Simulation summary

- AlSi5B23 (space group P1): hybrid DFT (HSE06) computed lowest direct bandgap 2.11 eV
- WMo2N (space group Pmma): DFT (r2SCAN) density 12.38 g cm⁻³, ΔE vs. competing phases 86 meV per atom, cohesive energy 6.19 eV per atom, density of states at the Fermi energy 0.54 per eV per atom
- Sc3N (space group C2/m): DFT (r2SCAN) density 3.44 g cm⁻³, ΔE vs. competing phases 16 meV per atom, cohesive energy 5.30 eV per atom, density of states at the Fermi energy 0.46 per eV per atom
- InSn3Sb (space group R3m), (10-11)-oriented surface: r²SCAN+rVV10 specific surface energy 0.7 J/m^2
- Zn2InO4 (space group P-1): DFT (r2SCAN) maximum magnetic moment on an individual atom 0.57 Bohr magnetons, volume magnetization μ_0M 0.00 T, energy of the lowest non-ferromagnetic order relative to the ferromagnetic state -6 meV per magnetic atom
- W4MnSi2 (space group C2): DFT (r2SCAN) ΔH_f -0.1 eV per atom
- Lu3MgZrN5 (space group P3m1): DFT (r2SCAN) average volume per atom 13 Å³/atom
- ScAsO4 (space group I41md): DFT (r2SCAN) magnetic moment per atom 0.0 μB per atom
- Hf2TiO6 (space group C2/c), spin polarisation off: DFT (r2SCAN) density 8.60 g cm⁻³, cohesive energy 7.44 eV per atom
- Ti2Zn3Sn (space group I41md): DFT (r2SCAN) density 7.03 g cm⁻³, ΔE vs. competing phases 35 meV per atom, cohesive energy 3.11 eV per atom, density of states at the Fermi energy 0.39 per eV per atom
- Ti2Mo (space group I4/mmm): DFT (r2SCAN) (remark: the magnetic order is undecided) magnetic moment per atom 0.3 μB per atom
- Ca2SnS4 (space group I-42d), no spin: r²SCAN+rVV10 average volume per atom 27 Å³/atom